Q: What does DFT (r2SCAN) give for the rhombohedral LaInPO(01-12) surface (No. 166) (In termination above P, from the bulk band edges)?
A: The ionisation energy is 4.23 eV.

Q: What does hybrid DFT (HSE06) give for the monoclinic Zn2MnPd2O8(310) surface (No. 12) (O termination above O, from the bulk band edges)?
A: The ionisation energy is 8.64 eV.

Task: estimate the hybrid DFT (HSE06) result for the triclinic C5H10N7NaO2(011) surface (No. 2) (2 H termination above HO, from the bulk band edges).
Answer: ionisation energy 7.24 eV

Task: estimate the r2SCAN+rVV10 result for the rhombohedral HgCdS2(10-14) surface (No. 160) (half a layer of HgCd termination above 2 S, from the bulk band edges).
Answer: ionisation energy 5.67 eV

Task: estimate the DFT (r2SCAN) result for the monoclinic Sr3CuIrO6(110) surface (No. 15) (SrO termination above O, from the bulk band edges).
Answer: ionisation energy 3.34 eV

Task: estimate the hybrid DFT (HSE06) result for the (01-12) surface plane of rhombohedral lithium hexafluoroniobate (LiNbF6) (No. 148) (F termination above 2 F, from the bulk band edges).
Answer: ionisation energy 12.03 eV

Task: estimate the DFT (r2SCAN) result for the cubic CuNbF6(111) surface (No. 225) (half a layer of Cu termination above 3 F, from the bulk band edges).
Answer: ionisation energy 4.96 eV

Q: What does DFT (r2SCAN) give for the (110) surface plane of tetragonal lithium hexafluorostannate (Li2SnF6) (No. 136) (F (out of 3 F) termination above 2 F (out of 3 F) and Li4Sn2F6, from the bulk band edges)?
A: The ionisation energy is 10.78 eV.

Task: estimate the DFT (r2SCAN) result for the cubic hafnium(IV) nitride(100) surface (half a layer of Hf termination above 2 N, from the bulk band edges).
Answer: ionisation energy 3.71 eV

Q: What does r2SCAN+U give for the monoclinic Fe(TeO3)F(001) surface (No. 14) (O termination above Te, from the bulk band edges)?
A: The ionisation energy is 5.87 eV.

Q: What does hybrid DFT (HSE06) give for the monoclinic InNb3O9(001) surface (No. 4) (2 O termination above In, O and O, from the bulk band edges)?
A: The ionisation energy is 8.44 eV.

Q: What does DFT (r2SCAN) give for the (001) surface of KCuZrSe3 (Cmcm) (ending in half a plane of KCuSe over Se, from the bulk band edges)?
A: The ionisation energy is 4.50 eV.

Q: What does DFT (r2SCAN) give for the beta-silver bismuth selenide(10-11) surface (half a layer of Ag termination above Se, from the bulk band edges)?
A: The ionisation energy is 5.07 eV.

Q: What does DFT (r2SCAN) give for the (0001) surface of La11Mn3C18 (R-3) (ending in La over La9Mn3C18, from the bulk band edges)?
A: The ionisation energy is 2.77 eV.

Task: estimate the hybrid DFT (HSE06) result for the rhombohedral PbSnTe2(0001) surface (No. 166) (half a layer of Pb termination above Te, from the bulk band edges).
Answer: ionisation energy 3.85 eV

Task: estimate the r2SCAN+U result for the tetragonal Sr2CoGe2O7(101) surface (No. 113) (O (out of GeO) termination above Sr, O, O, Ge (out of GeO) and O, from the bulk band edges).
Answer: ionisation energy 4.91 eV

Task: estimate the r2SCAN+rVV10 result for the orthorhombic BiCuSe2(100) surface (No. 62) (Se termination above Se and Bi, from the bulk band edges).
Answer: ionisation energy 4.42 eV

Task: estimate the DFT (r2SCAN) result for the (010) surface plane of orthorhombic cesium tetrafluoroantimonate(III) (CsSbF4) (No. 55) (2 F termination above half a layer of Sb and 2 F, from the bulk band edges).
Answer: ionisation energy 7.25 eV

Q: What does DFT (r2SCAN) give for the (10-11) surface of Sr6Rh5O15 (R32) (ending in half a plane of O over O, from the bulk band edges)?
A: The ionisation energy is 4.78 eV.

Task: estimate the DFT (r2SCAN) result for the monoclinic InAl3N4(010) surface (No. 8) (InAl3N4 termination above InAl3N4, from the bulk band edges).
Answer: ionisation energy 5.55 eV

Q: What does r2SCAN+rVV10 give for the monoclinic Ba3Sn2P4(100) surface (No. 14) (Ba (out of BaSn) termination above half a layer of P, half a layer of P, Sn, 2 Ba, Sn (out of BaSn) and P, from the bulk band edges) (remark: The ionisation energy lies outside the usual range, so it may be wrong)?
A: The ionisation energy is 1.67 eV.

Task: estimate the DFT (r2SCAN) result for the orthorhombic Ba6Mg7F26(123) surface (No. 71) (F termination above 2 F, F, 2 F, MgF5, Mg and Ba3Mg2F2, from the bulk band edges).
Answer: ionisation energy 8.48 eV

Task: estimate the DFT (r2SCAN) result for the (102) surface of chalcopyrite CuGaS2 (I-42d) (ending in CuGaS2 over CuGaS2, from the bulk band edges).
Answer: ionisation energy 5.31 eV

Task: estimate the DFT (r2SCAN) result for the Gd2S3-type yttrium oxide(102) surface (No. 62) (Y termination above O, O, Y and 2 O, from the bulk band edges).
Answer: ionisation energy 4.77 eV